First-principles data

* m-ZrO2 (001) slab in vacuum (P21/c, 6 cation layers), H2O adsorbed on both faces, 2 per 27 Å² on each: one-shot HSE06 on r²SCAN+rVV10 orbitals and geometries (remark: this method missed its lab check; sensitive to the arrangement of H; the k-mesh can miss a band edge) ionization energy from the bulk VBM averaged over both surfaces 7.12 eV
* m-HfO2 (011) slab in vacuum (P21/c, 4 cation layers), zero adsorbate coverage: one-shot HSE06 on r²SCAN+rVV10 orbitals and geometries (remark: this method missed its lab check; the k-mesh can miss a band edge) ionization energy from the bulk VBM averaged over both surfaces 7.13 eV
* substrate-free Hf0.5Zr0.5O2 film with a thickness of 6 cation layers, cut parallel to the (010) plane of the polar Pca21 crystal, P ∥ c, alternating Hf/Zr planes, ε_biaxial = +3%, clean: HSE06 on r²SCAN+rVV10 geometries (remark: this method missed its lab check; the k-mesh can miss a band edge) ionization energy from the bulk VBM averaged over both surfaces 8.69 eV